- KTl2InF4 [Pm, #6]: HSE06 (remark: doubtful: it includes the strain energy of another functional's geometry) energy of mixing from KTl3F4 and KIn3F4 in the Pm structure -9.258 meV/atom